Simulation summary

[DFT (LDA)] (10-11)-oriented InNTi2 surface (space group P6_3/mmc): surface energy = 1.99 J/m2
[hybrid DFT (HSE06)] Sr2ScNbO6 (space group P21/c): energy of formation = -3.24 eV/atom
[r2SCAN+rVV10] AsS3Zn (space group C2/m): volume = 20.8 Å³/atom
[r2SCAN+rVV10] monoclinic lanthanum vanadate: net moment = 0.00 μB/atom
[r2SCAN+rVV10] (11-20)-oriented hexagonal cadmium selenide surface: surface energy = 0.44 J/m2
[vdW-DF-cx] Gd2C (space group R-3m): density = 7.92 g/cm³, energy above competing phases = -90 meV/atom, states at Fermi level = 0.69 per eV per atom
[r2SCAN+rVV10] BaNa2O6Si2 (space group P2_1): energy of formation = -2.90 eV/atom
[DFT-PBEsol] (103)-oriented Al2GeMgN4 surface (space group I-42m): surface energy = 2.45 J/m2